Simulation summary

At the r²SCAN level, interstitial Cl in Dy2O3 (Ia-3) (remark: the guest may have taken a host atom's site) shows a shortest Cl–Dy bond length, q = 0 of 2.46 Å.
At the r²SCAN level, a Ga atom (bonded to 4 O and 1 H; to 4 O without the defect; 1.91 Å from the defect) at interstitial H (charge -1; as H on metal; nearest metals In at 1.8 Å, Ga at 1.9 Å, Zn at 3.3 Å, In at 3.4 Å and In at 3.4 Å) in amorphous 2:2:1 indium-gallium-zinc oxide (remark: not checked against measurements; a learned potential made the glass; usually not the lowest form at this charge; includes a lasting rearrangement of the glass; without the cell's charged background, about 0.2 eV higher per unit of positive charge; with the core hole its sign may differ) shows an initial-state Ga 1s binding energy relative to the average for gallium in the defect-free film of 0.02 eV and an initial-state Ga 1s core-level binding energy shift relative to the same atom in the defect-free structure of 0.09 eV.
According to transition-state theory with Eckart tunneling on PBE0-D3(BJ)//ωB97X-D3(BJ), the reaction of IrF6 with N2H4 to form Ir(NH2NH)F5 and HF in the gas phase (remark: the same calculation in ωB97M-V missed its lab check on rates; in ωB97M-V at 300 °C it's limited by collisions, so only an upper bound; spin-contaminated; one step's saddle wasn't found in DFT; needs a change of spin, so may be far slower; overstated, as the saddle lies below the reactants; strong spin-orbit coupling is left out) has a doublet-channel log_10[k∞(100 °C)/(cm³ molecule⁻¹ s⁻¹)] of -9.4, a doublet-channel log_10[k∞(200 °C)/(cm³ molecule⁻¹ s⁻¹)] of -9.3, a doublet-channel log_10[k∞(300 °C)/(cm³ molecule⁻¹ s⁻¹)] of -9.3 and a doublet-channel log_10[k∞(400 °C)/(cm³ molecule⁻¹ s⁻¹)] of -9.3.
At the transition-state theory on ωB97M-V//r²SCAN+rVV10 level, the reaction O-H* + MoOCl4 → O-MoOCl3* + HCl on OH-terminated amorphous TiO2 (4.1 OH nm⁻²) (1.46 nm² cell, gas at 10 Pa) (remark: not checked against measurements; one patch of a glass that a learned potential made; with estimated vibrations) shows an Arrhenius activation energy for desorption of the gaseous product at 250 °C of 0.33 eV and a log10(k_des/s⁻¹) of the gaseous product at 250 °C of 12.8.
At the B3LYP-D4/C-PCM level, the intermediate in the aqueous oxidation of the Si-Sn bond of SiF3-SnH3 (a cluster model of SiGeSn) by H2O2 (3 further explicit waters, etchant at 1 mol/L, multistep oxidation; at this point: adduct) shows a distance between the central Si and the leaving Sn of 2.608 Å, a Si–O distance to the incoming group of 1.797 Å and an angle between the newly formed bond and the leaving-group bond of 85 degrees.
According to PBEsol on HSE06 geometries, an indium–phosphorus divacancy in InP (charge -1, spin 1/2, about C3v symmetry, nucleus: P with 3 In at 2.51 to 2.53 Å, 4.83 Å from the atom with the most spin, mean of 3 alike) (remark: this charge is never the stable one; the isotropic part lacks core polarization; in a test radical the isotropic part was over 25% off the all-electron value) has an isotropic ³¹P hyperfine coupling constant of 0.49 MHz and an anisotropic part of the ³¹P hyperfine tensor, (A∥ − a_iso)/2 of 0.98 MHz.
According to ωB97M-V/SMD//B3LYP-D4, the aqueous Si(CH3)(OH)2-NHSiH3 + OH⁻ reaction (Si–N cleavage, SiCN cluster model) (3 further explicit waters, etchant at 1 mol/L, associative path) (remark: this method missed its lab check) has a relative electronic energy of the pre-reactive complex (separated reactants set to zero) of -75.7 kJ mol⁻¹, an electronic energy of the first transition state (Si-O bond formation) relative to the separated reactants of -20.9 kJ mol⁻¹, an electronic energy of the adduct intermediate relative to the separated reactants of -52.7 kJ mol⁻¹, a relative electronic energy of transition state 2 (Si-N scission and H transfer, separated reactants as zero) of -11.8 kJ mol⁻¹ and a relative electronic energy of the product complex (separated reactants set to zero) of -101.4 kJ mol⁻¹.
According to rev-vdW-DF2, SiH2F2 adsorbed on the (010) surface of NiSi with mixed Ni/Si termination (lattice parameters b < a < c) has a d(Si_ads–Ni_surf), shortest of 2.25 Å, a d(H_ads–Ni_surf), shortest of 1.60 Å, a r_max(F–Si), adsorbate-internal bonds of 1.61 Å and a r_max(Si–H), adsorbate-internal bonds of 1.70 Å.